First-principles data

We ran TASK on an As vacancy near the interface of Al₂O₃ on As-terminated In₀.₅Ga₀.₅As(001) (interface 1 (Al₂O₃ on the upper As-terminated (001) face of In₀.₅Ga₀.₅As), 6.8 Å into In₀.₅Ga₀.₅As, bonded to 2 Ga + 2 In) (remark: one site in one model; the defect moves or rebonds away from this site; includes a wider rearrangement of the stack; not converged with the cell's size; the same calculation in HSE06 missed its lab check) and found that its effective correlation energy U (charge -2) is -0.34 eV. We ran HSE06+D3(BJ) on S_O near the interface of monolayer MoS₂ capped with amorphous HfO₂ (distance to interface 1 = 6.0 Å, in a-HfO₂, Hf coordination number 3) (remark: one site in one model; this method missed its lab check) and found that its effective correlation energy U (charge +1) is -1.21 eV. We ran HISS on an Al vacancy near the interface of pseudomorphic Al₀.₅Ga₀.₅N on GaN(0001) (GaN (0001̄) N-face against Al₀.₅Ga₀.₅N, interface 2, 6.0 Å into Al₀.₅Ga₀.₅N, site bonded to 4 N) (remark: one site in one model; the defect moves or rebonds away from this site; includes a wider rearrangement of the stack; not converged with the cell's size; the same calculation in HSE06 missed its lab check) and found that its effective correlation energy U (charge +3) is 0.93 eV. When a Ge vacancy near the interface of SiO2 on Si0.5Ge0.5(001) strained to Si (9.1 Å into the Si0.5Ge0.5 from interface 2, at a site bonded to 2 Ge + 2 Si) is calculated with DFT-r2SCAN (remark: one site in one model; a nearby site is lower; a lower state of another sort isn't counted; not converged with the cell's size; the same calculation in HSE06 missed its lab check), the effective correlation energy U (charge -1) is 0.40 eV, the effective correlation energy U (charge -2) is 0.42 eV and the effective correlation energy U (charge -3) is 0.28 eV. We ran HISS on interstitial H near the Al₂O₃/GaAs(001) interface, the GaAs being As-terminated (7.3 Å into the GaAs from interface 2, the lower As-terminated (001) face of GaAs against Al2O3, bonded to 1 As + 1 Ga at charge +1, bonded to 1 Ga at charge -1) (remark: one site in one model; its depth differs with its charge; the same calculation in HSE06 missed its lab check) and found that its effective correlation energy U (charge 0) is -0.52 eV. When a Ge vacancy near the interface of pseudomorphic Ge on Si(001) (0.7 Å into the Ge from interface 1, at a site bonded to 2 Ge + 2 Si) is calculated with DFT-r2SCAN (remark: one site in one model; the same calculation in HSE06 missed its lab check), the effective correlation energy U (charge -1) is 0.21 eV. When carbon on the silicon site near the interface of nitrided SiO₂ on 4H-SiC(112̄0) (depth 2.3 Å on the 4H-SiC side of interface 1, 3C+1N coordination) is calculated with DFT-r2SCAN (remark: one site in one model; the same calculation in HSE06 missed its lab check), the effective correlation energy U (charge 0) is 3.29 eV and the effective correlation energy U (charge -1) is 0.19 eV. When interstitial hydrogen near the Si(001)/SiO₂ interface (model 2) (depth 1.4 Å in Si (interface 1), bonded to 2 Si in charge state +1 and to 1 Si in charge state -1) is calculated with TASK (remark: one site in one model; includes a wider rearrangement of the stack; the same calculation in HSE06 missed its lab check), the effective correlation energy U (charge 0) is 0.49 eV. When interstitial O near the interfaces of the Hf₀.₅Zr₀.₅O₂/SiO₂ stack on Si(001) (0.7 Å into the amorphous SiO2 from interface 2, the first interface of SiO2 with Hf0.5Zr0.5O2, bonded to 1 Hf + 2 Zr at charge 0, bonded to 1 Hf + 2 Si at charge -2) is calculated with HISS (remark: one site in one model; the defect moves or rebonds away from this site; its depth differs with its charge; the same calculation in HSE06 missed its lab check), the effective correlation energy U (charge -1) is -3.16 eV. We ran DFT-HSE06 on Ga-vacancy defect near the interface of a pseudomorphically strained Al₀.₂₅Ga₀.₇₅N epilayer on GaN(0001) (GaN side of interface 2, the N-face (0001̄) of GaN facing Al₀.₂₅Ga₀.₇₅N, 1.6 Å in, 4 N neighbours) (remark: one site in one model; the defect moves or rebonds away from this site; this method missed its lab check) and found that its effective correlation energy U (charge +3) is 0.96 eV. We ran DFT-HSE06 on an interstitially incorporated O₂ molecule in amorphous gallium-zinc oxide (Ga:Zn molar ratio of 5:1) (adjacent to a void, where the charge 0 state is a triplet O₂ molecule with no metal bound to either O) (remark: a learned potential made the glass; not checked against measurements, and a related check on crystals missed; one site in one model) and found that its effective correlation energy U is 0.00 eV. When interstitial O near the interface of amorphous Al2O3 on amorphous InGa3Zn2O8 (4.4 Å into the amorphous InGa3Zn2O8 from interface 1, bonded to 1 In + 2 O at charge +2, bonded to 1 Ga + 1 In + 1 Zn at charge -2) is calculated with DFT-r2SCAN (remark: one site in one model; the defect moves or rebonds away from this site; its depth differs with its charge; the same calculation in HSE06 missed its lab check), the effective correlation energy U (charge 0) is 0.56 eV and the effective correlation energy U (charge -1) is -0.35 eV. We ran DFT-HSE06 on a Si vacancy near the interface of a HfO₂/SiO₂ stack on Si(110) (2.7 Å into the Si from interface 4, the lower (110) face of Si against SiO2, at a site bonded to 4 Si) (remark: one site in one model; a nearby site is lower; a lower state of another sort isn't counted; not converged with the cell's size; this method missed its lab check) and found that its effective correlation energy U (charge +1) is 0.37 eV and its effective correlation energy U (charge 0) is 0.31 eV. We ran HISS on interstitial O in amorphous In-Zn-O with an In/Zn atomic ratio of 1/1 (at a site where it rests at charge 0 as a peroxide ion, with O bonded to Zn at 1.99 Å, Zn at 2.16 Å, In at 2.21 Å, and O bonded to Zn at 2.12 Å, Zn at 2.19 Å, In at 2.30 Å) (remark: a learned potential made the glass; not checked against measurements, and a related check on crystals missed; a single hole may be bound too weakly; one site in one model; includes a lasting rearrangement of the glass) and found that its effective correlation energy U is -0.72 eV. When vacant O site near the boundary between HfO₂ and GaN(0001) (HfO₂/GaN interface #2 (N-polar, (0001̄)), 4.7 Å on the amorphous HfO₂ side, bonded to 3 Hf) is calculated with TASK (remark: one site in one model; not converged with the cell's size; a lower structure may be missing; the same calculation in HSE06 missed its lab check), the effective correlation energy U (charge +1) is -0.68 eV. When N_O defect near the interface between amorphous Al₂O₃ and the amorphous InGaZn₄O₇ beneath it (layer: amorphous InGaZn₄O₇, distance from interface 1: 1.0 Å, bonded atoms: 1 Al + 2 Ga + 1 Zn) is calculated with TASK (remark: one site in one model; a nearby site is lower; a lower state of another sort isn't counted; includes a wider rearrangement of the stack; not converged with the cell's size; an unsure charge correction; the same calculation in HSE06 missed its lab check), the effective correlation energy U (charge +4) is -1.68 eV.